BaCuGe3Sr (Fmmm, no. 69) was studied in r2SCAN, where its PDOS(E_F) of barium 5d orbitals per eV per atom of Ba equals 0.16, its PDOS(E_F) of strontium 4d orbitals per eV per atom of Sr equals 0.18, its PDOS(E_F) of copper 3d orbitals per eV per atom of Cu equals 0.044, its PDOS(E_F) of germanium 4s orbitals per eV per atom of Ge equals 0.004 and its PDOS(E_F) of germanium 4p orbitals per eV per atom of Ge equals 0.15.